First-principles data

crystal & space group & system & theory & remark & result \\
\hline
Hf4SiGe3 & Pm & - & AM05 & - & density of states N(E) averaged over approximately E_F ± 0.4 eV 0.269 states/eV per atom; ΔH_mix relative to HfSi (Pnma) and HfGe (Pnma) 5.963 meV atom⁻¹ \\
SnGeMoSiO6 & R3 & - & r2SCAN & - & density of states N(E) averaged over approximately E_F ± 0.4 eV 0.292 states/eV per atom; spin polarisation of the electronic states near the Fermi level 100 %; maximum spin magnetic moment on a single atom 1.730 μB \\
Ti4Co7Ni & P2/m & - & optB88-vdW & - & density of states N(E) averaged over approximately E_F ± 0.4 eV 1.438 states/eV per atom \\
PdNb2S4TeSe & Cm & - & r2SCAN & - & density of states N(E) averaged over approximately E_F ± 0.4 eV 0.163 states/eV per atom \\
Ba4CuAu & P2/m & - & r2SCAN & - & density of states N(E) averaged over approximately E_F ± 0.4 eV 0.911 states/eV per atom; highest Γ-point phonon frequency of the simulation cell 96.64 1/cm; ΔH_mix relative to Ba2Cu (I4/mmm) and Ba2Au (I4/mmm) 0.662 meV atom⁻¹ \\
TaTi3S4Se4 & P3m1 & on the lattice of TaMo3S4Se4 & r2SCAN+D3(BJ) & - & density of states N(E) averaged over approximately E_F ± 0.4 eV 0.435 states/eV per atom \\
ZrV2GaN & Cmcm & - & HSE06 & - & density of states N(E) averaged over approximately E_F ± 0.4 eV 0.391 states/eV per atom; highest Γ-point phonon frequency of the simulation cell 595.8 1/cm; ΔH_mix relative to Zr3GaN (Cmcm) and V3GaN (Cmcm) 90.97 meV atom⁻¹ \\
W2Ti2S7Se & P3m1 & - & r2SCAN & - & density of states N(E) averaged over approximately E_F ± 0.4 eV 0.253 states/eV per atom \\
Ta2RhAl3 & P63/mmc & - & rev-vdW-DF2 & - & density of states N(E) averaged over approximately E_F ± 0.4 eV 0.583 states/eV per atom \\
Zn3CdAs8 & P-3m1 & - & HSE06 & doubtful & density of states N(E) averaged over approximately E_F ± 0.4 eV 0.335 states/eV per atom \\
YMn2SnSi & Cmcm & - & r2SCAN+SOC & - & density of states N(E) averaged over approximately E_F ± 0.4 eV 0.534 states/eV per atom; maximum spin magnetic moment on a single atom 3.697 μB; largest single-atom μ_orb (magnitude) 0.010 μB \\
A15 Mo3Ge & - & - & r2SCAN & doubtful: two programs disagree under PBEsol & density of states N(E) averaged over approximately E_F ± 0.4 eV 0.484 states/eV per atom \\
Ti4CN & Cmmm & - & LDA & - & density of states N(E) averaged over approximately E_F ± 0.4 eV 0.622 states/eV per atom \\
VW2N3 & P-62c & - & HSE06 & - & density of states N(E) averaged over approximately E_F ± 0.4 eV 0.406 states/eV per atom \\
La3Y3Bi3Te2Se & Cm & - & vdW-DF-cx & - & density of states N(E) averaged over approximately E_F ± 0.4 eV 0.467 states/eV per atom \\
Ga2InNSb2 & Cm & - & r2SCAN & - & density of states N(E) averaged over approximately E_F ± 0.4 eV 0.068 states/eV per atom \\